vdW-DF gives Ta3AlC in Cmcm a density of states within about 0.2 eV of the Fermi level of 0.371 states/eV per atom.
r2SCAN gives MoSi2C3 in I-4m2 a density of states within about 0.2 eV of the Fermi level of 0.504 states/eV per atom, a Drude plasma energy (mean over directions) of 3.447 eV, a Drude plasma energy (in the basal plane) of 3.888 eV, a Drude plasma energy (along c) of 2.325 eV, a resistivity times mean free path, ρλ (mean over directions) of 15.43 10⁻¹⁶ Ω m² and a resistivity times mean free path, ρλ (in the basal plane) of 12.47 10⁻¹⁶ Ω m².
PBEsol+SOC gives BaPtSn3 in I4mm a density of states within about 0.2 eV of the Fermi level of 0.339 states/eV per atom.
PBEsol predicts that NaZn4As3 in R-3m has a density of states within about 0.2 eV of the Fermi level of 0.061 states/eV per atom.
sX-LDA gives Hf2Zr3Rh in R-3m (at the lattice parameters of Hf2Ti3Rh) a density of states within about 0.2 eV of the Fermi level of 0.837 states/eV per atom.
r2SCAN gives Rh2CuNi3 in Cmmm a density of states within about 0.2 eV of the Fermi level of 1.071 states/eV per atom, a spin polarisation near the Fermi level of -55.35 % and a largest spin moment on one atom of 0.899 μB.
LAK gives Pd3CuGa2 in P4/mmm a density of states within about 0.2 eV of the Fermi level of 0.392 states/eV per atom.
r2SCAN gives La2Y2PSbBi2 in P2/m (biaxial ε_∥ = -2.4%, (100) plane) a density of states within about 0.2 eV of the Fermi level of 0.124 states/eV per atom, an energy relative to the unstrained cell of 11.86 meV/atom and a mean in-plane stress, positive in tension of -2.536 GPa.
PBEsol+D3(BJ)+SOC gives Ba2SrIn in P4/mmm a density of states within about 0.2 eV of the Fermi level of 0.993 states/eV per atom and a mean Fermi velocity of 2.699 10⁵ m/s.
TM gives Nb5Mo in Cmmm (-3.6% [010] uniaxial strain) a density of states within about 0.2 eV of the Fermi level of 1.196 states/eV per atom.
PBEsol predicts that cobalt monoboride in P63/mmc (at the lattice parameters of IrB) has a density of states within about 0.2 eV of the Fermi level of 0.332 states/eV per atom, a mean Fermi velocity of 3.396 10⁵ m/s, a largest spin moment on one atom of 0.000 μB, a Drude plasma energy (mean over directions) of 3.456 eV, a Drude plasma energy (in the basal plane) of 3.335 eV and a Drude plasma energy (along c) of 3.687 eV.
LDA predicts that Cd2MgSe2Te in Immm has a density of states within about 0.2 eV of the Fermi level of 0.147 states/eV per atom.
rVV10 predicts that Lu2PdAg in P4/mmm has a density of states within about 0.2 eV of the Fermi level of 0.678 states/eV per atom and a mean Fermi velocity of 5.714 10⁵ m/s.
HSE03 gives Cu2IrGa in P4/mmm a density of states within about 0.2 eV of the Fermi level of 0.193 states/eV per atom and a mean Fermi velocity of 8.625 10⁵ m/s.
HSE06 gives Sc2AgZn in Cmcm a density of states within about 0.2 eV of the Fermi level of 0.501 states/eV per atom.
WC predicts that MnCo4Al2In in Pmmm has a density of states within about 0.2 eV of the Fermi level of 0.551 states/eV per atom, a spin polarisation near the Fermi level of 49.34 % and a largest spin moment on one atom of 2.633 μB.
PBEsol predicts that RhGa2In in I-4m2 has a density of states within about 0.2 eV of the Fermi level of 0.624 states/eV per atom, a mean Fermi velocity of 4.569 10⁵ m/s, a Drude plasma energy (mean over directions) of 5.176 eV, a Drude plasma energy (in the basal plane) of 5.588 eV, a Drude plasma energy (along c) of 4.233 eV and a resistivity times mean free path, ρλ (mean over directions) of 10.33 10⁻¹⁶ Ω m².
optB88-vdW gives InSn in P4/mmm a density of states within about 0.2 eV of the Fermi level of 0.533 states/eV per atom and a mean Fermi velocity of 10.64 10⁵ m/s.
r2SCAN gives Sr2Hg4AlInSi2 in C2 a density of states within about 0.2 eV of the Fermi level of 0.229 states/eV per atom.
LDA predicts that WMoRuPt in Pmmm has a density of states within about 0.2 eV of the Fermi level of 0.586 states/eV per atom and a mean Fermi velocity of 5.691 10⁵ m/s.
HISS+SOC gives Ge2SSe2Te in P3m1 (on the lattice of Zr2SSe2Te) a density of states within about 0.2 eV of the Fermi level of 0.240 states/eV per atom.
HSE06 predicts that NbVW in I4mm has a density of states within about 0.2 eV of the Fermi level of 0.874 states/eV per atom, a mean Fermi velocity of 5.145 10⁵ m/s, an elastic constant C11 of 307.9 GPa, an elastic constant C12 of 205.5 GPa, an elastic constant C13 of 172.4 GPa and an elastic constant C33 of 333.8 GPa.
PBEsol gives B2 rhodium aluminide in Pm-3m (biaxial ε_∥ = -3%, (110) plane) a density of states within about 0.2 eV of the Fermi level of 0.306 states/eV per atom, a mean Fermi velocity of 5.187 10⁵ m/s, an energy relative to the unstrained cell of 33.06 meV/atom and a mean in-plane stress, positive in tension of -14.40 GPa.
HSE06 predicts that Nd2PtPdP2 in P-6m2 (on the lattice of La2PtPdP2) has a density of states within about 0.2 eV of the Fermi level of 0.203 states/eV per atom, a spin polarisation near the Fermi level of 42.44 % and a largest spin moment on one atom of 3.061 μB.